Calculated properties

amorphous HfO2 with 6.7 OH per nm², then modified (OH replaced by Cl: 1.7 per nm²), recoil ejection of Hf from the surface, kick along the outward normal to the Hf atom, which has 6 Hf-O and 1 Hf-Cl bonds to the surface and lies 3.57 Å below the highest atom, 1.19 nm² cell at 0 K
functional: PBEsol on r2SCAN geometries
remark: not checked against measurements; a learned potential made the glass
energy to remove a neutral Hf atom to infinity without relaxation: 24.70 eV

rearranged form of amorphous InGaZnO4 with OH, recoil ejection of H from the surface, kick along the outward normal to the H atom, which has 1 H-O bond to the surface and is outermost, 1.16 nm² cell at 0 K
functional: HSE06 on r2SCAN geometries
remark: not checked against measurements; a learned potential made the glass
energy to remove a neutral H atom to infinity without relaxation: 5.18 eV

Br-modified Cu(111) (6.1 Br nm⁻² added to the bare surface), recoil ejection of CuBr from the surface, kick along the outward normal to the group CuBr as a whole with ligands that it shared with its neighbours, which has 9 Cu-Cu and 2 Br-Cu bonds to the surface and whose Cu lies 2.03 Å below the highest atom, 0.66 nm² cell at 0 K
functional: PBEsol on r2SCAN geometries
remark: the same calculation in r2SCAN missed its lab check on differences between elements' cohesive energies
frozen-fragment dissociation energy for loss of neutral CuBr: 4.97 eV

Si<sub>0.5</sub>Ge<sub>0.5</sub>(100)-2×1 passivated with one hydrogen atom per dimer atom, recoil ejection of SiH from the surface, kick along the outward normal to the group SiH as a whole, which has 2 Si-Ge and 1 Si-Si bonds to the surface and whose Si lies 1.50 Å below the highest atom, 1.22 nm² cell at 0 K
functional: r2SCAN+rVV10 on r2SCAN geometries
remark: not checked against measurements
frozen-fragment dissociation energy for loss of neutral SiH: 6.92 eV

Ge(100)-(2×1), with one OH and one H on each dimer, and every OH on the same side of the row, recoil ejection of H from the surface, kick along the outward normal to the H atom, which has 1 H-Ge bond to the surface and lies 0.66 Å below the highest atom, 1.28 nm² cell at 0 K
functional: HSE06 on r2SCAN geometries
remark: the same calculation in r2SCAN missed its lab check on differences between elements' cohesive energies
energy to remove a neutral H atom to infinity without relaxation: 3.13 eV

bare β-Si3N4(10-10), recoil ejection of Si from the surface, kick along the outward normal to the Si atom, which has 4 Si-N bonds to the surface and lies 0.55 Å below the highest atom, 1.32 nm² cell at 0 K
functional: r2SCAN
remark: not checked against measurements
energy to remove a neutral Si atom to infinity without relaxation: 13.46 eV

Si(100)(2×1) with H–Si–Si–H dimers after replacement of H by I to a coverage of 0.8 × 10¹⁴ atoms/cm², recoil ejection of I from the surface, topmost I, bonded to 1 surface Si atom, initial velocity along the outward normal, 1.18 nm² supercell, T = 0 K
functional: r2SCAN
remark: this method missed its lab check on differences between elements' cohesive energies
energy to remove a neutral I atom to infinity without relaxation: 3.07 eV

initially bare Mo(100), then modified (added Cl: 7.6 per nm²), recoil ejection of MoCl from the surface, kick along the outward normal to the group MoCl as a whole with ligands that it shared with its neighbours, which has 9 Mo-Mo, 1 Mo-Cl and 1 Cl-Mo bonds to the surface and whose Mo lies 2.03 Å below the highest atom, 0.79 nm² cell at 0 K
functional: PBEsol on r2SCAN geometries
remark: the same calculation in r2SCAN missed its lab check on differences between elements' cohesive energies
frozen-fragment dissociation energy for loss of neutral MoCl: 9.14 eV

monolayer of MoS2, then modified (S replaced by 2 O: 2.9 per nm²), recoil ejection of SO2 from the surface, kick along the outward normal to the group SO2 as a whole with ligands that it shared with its neighbours, which has 1 S-O and 1 O-Mo bonds to the surface and whose S lies 0.87 Å below the highest atom, 1.40 nm² cell at 0 K
functional: r2SCAN+rVV10 on r2SCAN geometries
remark: not checked against measurements
frozen-fragment dissociation energy for loss of neutral SO<sub>2</sub>: 3.31 eV

α-Al<sub>2</sub>O<sub>3</sub>(0001), initially bare, with O replaced by 2 F at 0.7 per nm², recoil ejection of AlF from the surface, AlF pushed outward along the surface normal as a whole, 2 Al-O and 1 Al-F bonds to the substrate, Al 1.63 Å under the highest atom, 1.37 nm² surface cell, 0 K
functional: r2SCAN
remark: not checked against measurements
frozen-fragment dissociation energy for loss of neutral AlF: 10.74 eV